Computed values

* Ir (Fm-3m), (5 3 -1) surface, unreconstructed, vicinal to (110): LDA on rescaled PBEsol geometries (remark: not checked against measurements) work function 5.37 eV